DFT results

Compound & Symmetry & Theory & Result \\
\hline
NaInSnO$_{4}$ & P4$_{1}$22 & HSE06 & average volume per atom 14 Å3/atom \\
NiScRhO$_{5}$ & P3c1 & r²SCAN+U & D$_{calc}$ 5.66 g/cm³; energy relative to competing phases 131 meV atom⁻¹; density of states at the Fermi energy 0.31 per eV per atom \\